HSEsol gives a neutral Mo antisite on the Nb site (site 1 of 4) in Nb7Mo intermetallic in P4/mmm, No. 123 (supercell of 32 atoms) a DOS within ~0.4 eV of EF of 1.049 states/eV per atom.

HSE06 predicts that a neutral vacant Zn site in Mg4LaZn intermetallic in Pmma, No. 51 (supercell of 24 atoms) has a DOS within ~0.4 eV of EF of 0.498 states/eV per atom.

HISS predicts that a neutral vacant Cu site (site 2 of 6) in ordered Mg0.75Zn0.25Cu2 in Cm, No. 8 (supercell of 36 atoms) has a DOS within ~0.4 eV of EF of 0.255 states/eV per atom.

r2SCAN predicts that Mg2Zr2Ti intermetallic in I4/mmm, No. 139 has a DOS within ~0.4 eV of EF of 0.688 states/eV per atom.

HSE06 predicts that a P atom occupying a Ge lattice site (site 5 of 5) in ordered Ge2.5Si1.5C3 in Cm, No. 8 (site fraction 1/20) has a DOS within ~0.4 eV of EF of 0.119 states/eV per atom.

PBEsol predicts that a S atom occupying a N lattice site in V4CP2N in P-3m1, No. 164 (site fraction 1/4) has a DOS within ~0.4 eV of EF of 0.602 states/eV per atom.

HSE06 gives a Ni atom occupying a Pt lattice site (next to 5 Al and 7 Pt) in Pt5Al3 intermetallic in Pbam, No. 55 (site fraction 1/20) a DOS within ~0.4 eV of EF of 0.237 states/eV per atom.

r2SCAN+SOC predicts that ZrPtPdIn intermetallic in F-43m, No. 216 has a DOS within ~0.4 eV of EF of 0.540 states/eV per atom.

HSE12 gives a Hf atom occupying a Ti lattice site in TiMoCu intermetallic in P4/nmm, No. 129 (site fraction 1/8) a DOS within ~0.4 eV of EF of 0.356 states/eV per atom.

PBEsol gives the ruthenium cobalt lead oxide RuCoPbO6 in P312, No. 149 a DOS within ~0.4 eV of EF of 0.557 states/eV per atom, a spin polarisation in the vicinity of the Fermi level of 12.34 % and a largest local spin magnetic moment μ_spin of 0.538 μ_B.

mTASK predicts that a Sb atom occupying a Mo lattice site in alpha-MoB2 in P6/mmm, No. 191 (site fraction 1/18) has a DOS within ~0.4 eV of EF of 0.419 states/eV per atom.

TM gives the barium nickel silicide BaNi2Si in P63/mmc, No. 194 a DOS within ~0.4 eV of EF of 0.711 states/eV per atom.

optB88-vdW gives La2Au4Zn2AlGa in C222, No. 21 (remark: doubtful: it relaxed to a cell whose proportions differ from the given one's by over 8%) a DOS within ~0.4 eV of EF of 0.605 states/eV per atom and a ΔH_mix relative to LaAu2ZnAl (I-4m2) and LaAu2ZnGa (I-4m2) of -2.521 meV/atom.

HSE06 predicts that Co2WSiGe in Cmcm, No. 63 has a DOS within ~0.4 eV of EF of 0.437 states/eV per atom, a Hill shear modulus of 74.19 GPa, an E_Hill of 201.6 GPa, an ω_max(Γ) of the simulation cell of 508.1 cm⁻¹, a ΔH_mix relative to Co2WSi2 (I4/mmm) and Co2WGe2 (I4/mmm) of 8.499 meV/atom and a Hill-averaged Poisson ratio of 0.359.

HSE06 predicts that an Al atom occupying a Fe lattice site in Fe2Pd5 intermetallic in P-1, No. 2 (site fraction 1/8) (remark: doubtful: the cells may be in different spin or electronic states, so their differences needn't come from the stated change) has a DOS within ~0.4 eV of EF of 0.328 states/eV per atom, a spin polarisation in the vicinity of the Fermi level of -35.01 %, a total spin magnetic moment of the cell of 28.37 μ_B and a largest local spin magnetic moment μ_spin of 3.665 μ_B.

rev-vdW-DF2 gives a neutral Sn interstitial in Ti6GaSn2 intermetallic in P31m, No. 157 (supercell of 27 atoms) a DOS within ~0.4 eV of EF of 0.965 states/eV per atom.

r2SCAN predicts that a neutral La interstitial in La2Pd6BSn in C2/m, No. 12 (supercell of 30 atoms) has a DOS within ~0.4 eV of EF of 0.406 states/eV per atom.

LDA gives a neutral vacant Pt site in NbRh2Pt intermetallic in P4/mmm, No. 123 (supercell of 32 atoms) a DOS within ~0.4 eV of EF of 0.615 states/eV per atom.

TM predicts that TaIr2Ga intermetallic in P4/mmm, No. 123 has a DOS within ~0.4 eV of EF of 0.418 states/eV per atom.

r2SCAN gives La2Rh3CuAl4 intermetallic in P-4m2, No. 115 a DOS within ~0.4 eV of EF of 0.689 states/eV per atom.

r2SCAN gives a Si atom occupying an Al lattice site (site 1 of 3) in FeAl6 intermetallic in Cmcm, No. 63 (site fraction 1/24) a DOS within ~0.4 eV of EF of 0.304 states/eV per atom.

BEEF-vdW predicts that a neutral vacant Cu site (site 1 of 3) in barium copper tin antimonide Ba2Cu4SnSb3 in P-4m2, No. 115 (supercell of 30 atoms) has a DOS within ~0.4 eV of EF of 0.385 states/eV per atom.

r2SCAN gives a Na atom occupying an Al lattice site in gamma′-Cu3Al (dopant: Na, 12.5%) a DOS within ~0.4 eV of EF of 0.291 states/eV per atom.

PBEsol predicts that an I atom occupying a Se lattice site in La4Te2SeS in P2/m, No. 10 (site fraction 1/4) (remark: doubtful: the average over energy may be far from the value at the Fermi level itself, and can even change the other way) has a DOS within ~0.4 eV of EF of 0.579 states/eV per atom.